Formula & Symmetry & Theory & Remark & Result \\
\hline
CuCo5O8 & R-3m & r2SCAN+U shifted to the HSE06 gap & - & calculated offset of the absorption onset above the band gap 0.25 eV; direct-transition absorption onset at α = 10 × 10⁴ cm⁻¹ 2.41 eV; direct contribution to the absorption coefficient at 589 nm 0.00 per μm; limiting efficiency of a 0.5-micrometre-thick solar cell based on the direct absorption spectrum 16.5 % \\
orthorhombic Am$_{2}$TiO$_{3}$ & Immm, no. 71 & r2SCAN+U & - & magnetic moment per atom 0.00 μ_B/atom \\
hexagonal Sc$_{3}$Mg$_{3}$PtAu$_{2}$ & P$\bar{6}$2m, no. 189 & r²SCAN & - & mean Bader atomic volume of scandium 12.5 Å³; mean Bader atomic volume of magnesium 6.5 Å³; mean Bader atomic volume of platinum 43.5 Å³; mean Bader atomic volume of gold 38.6 Å³ \\
rhombohedral Tl$_{4}$Dy$_{3}$TmS$_{8}$ & R$\bar{3}$m, no. 166 & r2SCAN+rVV10 & - & number of 6s electrons per thallium atom in filled states 1.9; Tl 6s-band center vs. VBM (occupied states) -4.63 eV; number of 6p electrons per thallium atom in filled states 0.9; number of 5d electrons per dysprosium atom in filled states 1.8; number of 5d electrons per thulium atom in filled states 1.8; number of 3p electrons per sulfur atom in filled states 4.7 \\
RbGaUCl6 & P-31c & r2SCAN+U & - & μ$_{0M}$ 0.072 T \\
TbHo2TmN4 & P2/m & HSE & 4f levels left out & calculated energy gap 0.89 eV \\
monoclinic LiSrCoF$_{6}$ & P2$_{1}$/c, no. 14 & r2SCAN+U & - & Pugh's ductility index (B/G) 2.16; longitudinal wave velocity 4.91 km s⁻¹; transverse acoustic velocity 2.63 km s⁻¹; v$_{m}$ 2.94 km s⁻¹; Debye temp. 372 K; minimum lattice thermal conductivity κ$_{min}$ 1.0 W/mK \\
CrFe2Zn & Cmmm & r2SCAN + spin-orbit coupling & - & spin-only saturation magnetization μ₀M_s 1.10 T \\
cubic Ti$_{3}$TaC$_{4}$ & Pm$\bar{3}$m, no. 221 & r²SCAN & metallic, and in good metals electrons carry most of the heat & electronic part of the thermal conductivity at 300 K derived from the electrical resistivity via the W–F law 52 W/mK; Pugh's ductility index (B/G) 1.31; longitudinal wave velocity 8.80 km s⁻¹; transverse acoustic velocity 5.41 km s⁻¹; v$_{m}$ 5.97 km s⁻¹; Debye temp. 814 K; minimum lattice thermal conductivity κ$_{min}$ 2.3 W/mK \\
tetragonal CaY$_{2}$Cu & P4/mmm, no. 123 & r²SCAN & - & first-neighbor distance r(Y–Cu) 2.99 Å; shortest Ca–Ca distance 3.54 Å \\
monoclinic Pb$_{3}$Sb$_{8}$S$_{15}$ & C2/c, no. 15 & r2SCAN+rVV10 shifted to the HSE06 gap & - & static refractive index n(0) 3.12; clamped-ion dielectric permittivity ε(∞) 9.72; optical constant n at 589 nm 3.66; birefringence Δn at long wavelengths 0.373; optical birefringence at 589 nm 0.623; direct-transition absorption onset at α = 1 × 10⁴ cm⁻¹ 2.34 eV \\
orthorhombic strontium zincate & Pnma, no. 62 & r²SCAN & - & bulk modulus 104 GPa \\
orthorhombic dicalcium stannide & - & r2SCAN shifted to the HSE06 gap & - & refractive index at 589 nm for light polarized along a 4.33; RI at 589 nm (along b) 3.65; refractive index along the c axis at 589 nm 5.10 \\
rhombohedral Y$_{4}$P$_{2}$Te & R$\bar{3}$m, no. 166 & r2SCAN+rVV10 & - & calculated energy gap 0.00 eV \\
orthorhombic LiAB & Pbca, no. 61 & r2SCAN+rVV10 & - & hole effective mass along a 1.3 m₀; m$_{h}$* along b 3.2 m₀; effective hole mass along the crystallographic c axis 16 m₀ \\
monoclinic La$_{6}$MgRu$_{2}$ & C2/m, no. 12 & r²SCAN & - & rigidity modulus 17.1 GPa; tensile modulus 44.3 GPa; Poisson's coefficient ν 0.29; calculated density 6.60 g/cm3; bulk modulus of elasticity 35.0 GPa; universal elastic anisotropy index 2.2 \\